Computed values

When Cl4ILaTl2 (P4/mmm, No. 123) is calculated with PBEsol, the volume per atom is 30.1 Å³/atom.
When CePtN (R-3m) is calculated with r²SCAN, the volume per atom is 18.6 Å³/atom.